vdW-DF-cx gives Ge4Se5O3 [P1] (remark: doubtful: it includes the strain energy of another functional's geometry) an energy relative to the composition-weighted average of GeO<sub>2</sub> and GeSe<sub>2</sub> in their P41212 forms of 76.11 meV/atom.